Simulation summary

Formula  Case  Method  Remark  Result
missing O atom with S added, near the boundary of amorphous Al2O3 on amorphous InGaZnO4  0.4 Å into the amorphous Al2O3 from interface 2  TASK  one site in one model; the glass itself may hold the carrier; includes a wider rearrangement of the stack; the same calculation in HSE06 missed its lab check  (+2/0) charge transition level above the VBM of amorphous InGaZnO4 1.70 eV
missing O atom with S added, near the boundary of amorphous SiO2 on amorphous InGaZnO4  0.8 Å into the amorphous InGaZnO4 from interface 1  HISS  one site in one model; a metastable level in HSE06; includes a wider rearrangement of the stack; an unsure charge correction; the same calculation in HSE06 missed its lab check  (+4/+3) charge transition level above the VBM of amorphous InGaZnO4 2.30 eV